Computed values

Q: What does DFT-r2SCAN give for CNVZr in P3m1, #156 (lattice parameters set to VNbCN values)?
A: The density of states within about 0.2 eV of the Fermi energy is 0.720 states/eV per atom and the Fermi-surface average of vF is 2.552 10⁵ m/s.

Q: What does r2SCAN+rVV10 give for S4SnV in P-3m1, #164 (uniaxial strain ∥ [1-100]: +2%)?
A: The density of states within about 0.2 eV of the Fermi energy is 0.360 states/eV per atom, the spin polarisation near the Fermi level is 89.39 % and the largest local magnetic moment (spin contribution) is 1.321 μ_B.

Task: estimate the DFT-PBEsol result for CoNiGe2Si2 in R-3m (+3.38% shear strain between [1-100] and [0001]).
Answer: density of states within about 0.2 eV of the Fermi energy 0.208 states/eV per atom, strain energy Es 2.611 meV atom⁻¹ and shearing stress (τ) 1.852 GPa

Q: What does LAK give for Pb4SiGe5 in Imm2?
A: The density of states within about 0.2 eV of the Fermi energy is 0.129 states/eV per atom.

Q: What does DFT-PBEsol give for InTaAs2O in C2/m (at 12 GPa) (remark: doubtful)?
A: The density of states within about 0.2 eV of the Fermi energy is 0.075 states/eV per atom.

Task: estimate the DFT-PBE result for Ru4Mn in R-3m (at 4.5 GPa).
Answer: density of states within about 0.2 eV of the Fermi energy 1.198 states/eV per atom, spin polarisation near the Fermi level -3.27 % and largest local magnetic moment (spin contribution) 1.269 μ_B

Q: What does DFT-PBEsol give for CCu3Hg in Pm-3m, #221 (biaxially strained by -1.2% in the (001) plane)?
A: The density of states within about 0.2 eV of the Fermi energy is 0.289 states/eV per atom.

Task: estimate the DFT-PBEsol result for Be2NiCo in Fm-3m.
Answer: density of states within about 0.2 eV of the Fermi energy 0.368 states/eV per atom and Fermi-surface average of vF 4.952 10⁵ m/s